1. monoclinic ZnHg$_2$Mg$_2$Te$_5$ [Cm]: PBEsol orientationally averaged effective hole mass (harmonic average) 0.171 m_0